Computed values

compound	symmetry	case	theory	remark	formation energy [eV]
simple cubic Ge	-	neutral O interstitial (O_i), 32-atom cell, from the pure elements	DFT-LDA	doubtful	0.41
RuNi3Si8	Cmmm	neutral Ni interstitial (Ni_i), 24-atom cell, from the pure elements	r2SCAN meta-GGA	doubtful: it includes the strain energy of another functional's geometry	0.10
Zn2SeTe	P3m1	neutral Se interstitial (Se_i), under +3% of biaxial strain in the (0001) plane, 36-atom cell, from the pure elements	WC	doubtful: it includes the strain energy of another functional's geometry	1.55
GaN	-	neutral Ga vacancy (V_Ga), 36-atom cell, Ga-rich	DFT-LDA	doubtful: it includes the strain energy of another functional's geometry	8.30
Hf4CN3	I4/mmm	neutral Hf vacancy (V_Hf) (next to 2 C and 4 N), 32-atom cell, from the pure elements	DFT (PBEsol)	-	4.35
B2 MnPd	Pm-3m	neutral Mn vacancy (V_Mn), 32-atom cell, Mn-rich	PET-OMat-S (machine-learned potential)	-	0.92
KRbAu2	Fm-3m	neutral Rb-on-K antisite, 32-atom cell, from the pure elements	DFT (PBE)	doubtful	-0.01
ZrTiSi2	Pmc21	neutral Ti-on-Zr antisite defect (Ti_Zr), 32-atom cell, from the pure elements	DFT (PBE)	doubtful: it includes the strain energy of another functional's geometry	0.19
NbS2	-	neutral S vacancy (V_S) in a sheet, 36-atom cell, Nb-rich	revPBE	doubtful: it includes the strain energy of another functional's geometry	0.10
HfZr3O8	I-42m	neutral O interstitial (O_i), 24-atom cell, from the pure elements	r2SCAN meta-GGA	doubtful: it includes the strain energy of another functional's geometry	1.72
TaNbN2	Imm2	neutral N vacancy (V_N), 32-atom cell, from the pure elements	SevenNet-l3i5 (machine-learned potential)	-	3.71
Hf2W2C3	R-3m	neutral Hf vacancy (V_Hf), 28-atom cell, from the pure elements	r2SCAN meta-GGA	doubtful: it includes the strain energy of another functional's geometry	2.98
BeSe	P63mc	neutral Se vacancy (V_Se), under -3% of biaxial strain in the (0001) plane, 36-atom cell, Se-rich	DFT (PBE)	doubtful: it includes the strain energy of another functional's geometry	4.12
HfSnO4	Cmmm	neutral O vacancy (V_O) (next to 1 Hf and 2 Sn), 24-atom cell, from the pure elements	MACE-MPA-0 (machine-learned potential)	-	4.61
Mg2GeSiN4	Pc	neutral Ge-on-Mg antisite (site 2 of 2), 32-atom cell, from the pure elements	MACE-MPA-0 (machine-learned potential)	-	3.49
Ga4Al2P5N	C2	neutral Al interstitial (Al_i), 36-atom cell, from the pure elements	AM05	doubtful: it includes the strain energy of another functional's geometry	2.65